DFT results

When the point defect Sn_Ga in NbRhCoGa (I-4m2) (x_Sn = 12.5%) is calculated with AM05, the density of states within about 0.4 eV of the Fermi level is 0.645 states/eV per atom.

We ran rev-vdW-DF2 on the point defect Ir_Si in CaF2-type nickel disilicide (site fraction 1/16) (remark: doubtful: it includes the strain energy of another functional's geometry) and found that its substitution energy is 0.29 eV.

In the lab, CdS (P63mc) shows an electron affinity of 4.5 eV (n-type). We ran r2SCAN meta-GGA on the (11-20) surface plane of cadmium sulfide (CdS) (R3m) (6.2-Å-thick slab) and found that its electron affinity is 3.89 eV.

We ran DFT (PBEsol) on the point defect Fe_Ti in dititanium carbide (Ti2C) (I4_1/amd) (site fraction 1/16) and found that its lattice constant a is 6.003 Å, its lattice constant c is 8.475 Å, its mean distance from the doped site to its 3 nearest neighbours is 1.937 Å and its change in volume per atom is -2.244 %.

We ran optB88-vdW on Nb5Al (C2/m) and found that its density of states within about 0.4 eV of the Fermi level is 0.954 states/eV per atom.

We ran r2SCAN meta-GGA on hexagonal zirconium monoxide (P-62m) and found that its lattice constant a is 5.284 Å, its lattice constant c is 3.193 Å, its density is 6.918 g/cm³, its mean distance to the nearest neighbour is 2.184 Å and its shortest distance between two atoms is 2.144 Å.

Experiment gives undoped SnO2 (P42/mnm) a band gap of 3.5 eV (approximate). We ran HSE06 hybrid DFT on the point defect Pd_Sn in rutile tin dioxide (P4_2/mnm) (x_Pd = 25%) and found that its theoretical widest gap near the Fermi level is 1.837 eV and its theoretical gap between filled and empty levels is 1.837 eV.

We ran HSE06 hybrid DFT on the (100) Ni2AuCu surface (I-4m2) (5.5-Å-thick slab) (remark: doubtful) and found that its spin polarisation near the Fermi level is -1.83 %.